{"compound": "SnCdO2", "space_group": "Cm", "system": "ordering with Cm symmetry, 33% of pairs unlike", "method": "DFT (r2SCAN)", "remark": "doubtful: it includes the strain energy of another functional's geometry", "configurational energy relative to the ordered Cm structure containing 100% unlike pairs [meV/atom]": 103.3}
{"compound": "Ag2CuAl", "space_group": "C2/c", "method": "DFT (LDA)", "remark": "doubtful: it includes the strain energy of another functional's geometry", "configurational energy relative to the ordered Cm structure containing 100% unlike pairs [meV/atom]": 3.295}